Task: estimate the GGA-PBE result for CdZn5O6 (P3m1, #156) (under an applied pressure of 8 GPa).
Answer: mean atomic volume 12.4 Å^3/atom

Task: estimate the GGA-PBE result for Ga2Al2N3As (Cm).
Answer: mean density of states in a window of roughly ±0.2 eV centred on EF 0.064 states/eV per atom

Q: What does GGA-PBE give for PbOsAs2 (R3m, #160) (under an applied pressure of 4 GPa)?
A: The mean atomic volume is 25.7 Å^3/atom.

Q: What does r²SCAN give for ScInN2 (P4/mmm) (+3% uniaxial strain along [001], other dimensions held)?
A: The calculated VBM–CBM gap is 0.77 eV.